Crystal & Case & Method & Remark & Broken backbonds per supercell \\
\hline
initially bare Rh(111), after adsorbing 1.3 S per nm² & 0.75 nm² cell & r²SCAN+rVV10 & r2SCAN+rVV10's magnetism here may be an artefact & 0 \\
Br-adsorbed Nb(110) (θ = 9.8 Br/nm², initially adsorbate-free surface) & 0.92 nm² surface cell & r²SCAN+rVV10 & - & 0 \\
initially bare ZrN(100) with 2.4 × 10¹⁴ N cm⁻² replaced by O & 0.84 nm² surface cell & r²SCAN+rVV10 & - & 0 \\